crystal & case & functional & remark & shortest bond length Si-C [Å] & longest bond length Si-C [Å] & bond length Si-Cl [Å] & height above the adsorbate-free surface's top heavy atom [Å] \\
\hline
HfO2(001) (monoclinic, fluorinated, bridging F: 7.6 nm⁻²) & Si atom (bonded to 3 C and Cl) of intact adsorbed SiMe3Cl, adsorption density 0.95 nm⁻² & r2SCAN+rVV10 & one of several forms of this termination; the surface is metastable, as it has a lower form; at best metastable, as a reacted form is lower & 1.85 & 1.86 & 2.14 & 2.9 \\